Computed values

When the gas-phase reaction Re(CF3)(CO)5 → Re(CO)5 + CF3 is calculated with PBE0-D3(BJ), the d_reactant(Re-C), leaving ligand is 2.220 angstrom, the total Wiberg-Mayer bond index to the leaving ligand is 0.52, the relaxed force constant of the bond that breaks is 181 N/m, the q_Bader(LG), reactant (LG = leaving group) is -0.54 e and the bond snapping energy (electronic, unrelaxed fragments) is 312 kJ/mol.
We ran PBE0-D3(BJ) on the gas-phase reaction ReCp(CO)2(OH2) → ReCp(CO)(OH2) + CO and found that its d_reactant(Re-C), leaving ligand is 1.885 angstrom, its total Wiberg-Mayer bond index to the leaving ligand is 1.31, its relaxed force constant of the bond that breaks is 412 N/m, its q_Bader(LG), reactant (LG = leaving group) is -0.43 e and its bond snapping energy (electronic, unrelaxed fragments) is 359 kJ/mol.
We ran PBE0-D3(BJ) on the gas-phase reaction ReCp(CO)2(PH3) → ReCp(CO)(PH3) + CO and found that its d_reactant(Re-C), leaving ligand is 1.895 angstrom, its total Wiberg-Mayer bond index to the leaving ligand is 1.23, its relaxed force constant of the bond that breaks is 412 N/m, its q_Bader(LG), reactant (LG = leaving group) is -0.38 e and its bond snapping energy (electronic, unrelaxed fragments) is 358 kJ/mol.